r2SCAN predicts that an O atom (bonded to 2 In and 2 Zn; 3.89 Å from the defect) at interstitial H (charge -1; as a hydroxyl; nearest metals Zn at 2.5 Å, In at 2.6 Å, Zn at 2.6 Å, In at 3.0 Å and Zn at 3.0 Å) in low-density a-InGaZnO4 (ρ = 4.75 g/cm³) (remark: such values missed their lab check; a learned potential made the glass; it may ionize in a larger cell; metals trap two of the electrons, and in HSE06 such forms are almost never as stable as charge +1) has a ¹⁷O quadrupolar coupling constant C_Q of -2.26 MHz and a quadrupole asymmetry parameter η of 0.72.